HfO2 (space group Pca21), La on Hf's site next to Y on Hf's site, charge -1, spin 1/2, about C1 symmetry, nucleus: Y with 7 O at 2.14 to 2.40 Å, part of the defect, 2.23 Å from the atom with the most spin
functional: hybrid DFT (HSE06)
remark: this charge is never the stable one; the electron may be partly the host's own
local spin population from Voronoi analysis: -0.006 electrons
PAW-sphere s spin population of the atom: -0.002 electrons
p-projected spin magnetization within the atom's PAW sphere: -0.004 electrons
atomic d spin population ρd (PAW sphere): -0.007 electrons
f-electron spin density integrated over the atomic PAW sphere: 0.002 electrons

α-quartz SiO2, Cu–Mg complex (Cu_{i}–Mg_{Si}), charge +2, spin 3/2, about C1 symmetry, nucleus: O with 1 Si at 1.68 Å and 1 Mg at 1.93 Å, 3.18 Å from the atom with the most spin
functional: DD-PBE0 on HSE06 geometries
¹⁷O isotropic hyperfine coupling constant: -18.8 MHz
anisotropic ¹⁷O hyperfine coupling constant b (A∥ = a + 2b): -45.3 MHz
oxygen-17 quadrupole coupling constant (QCC): -15.6 MHz
local spin population from Voronoi analysis: 0.914 electrons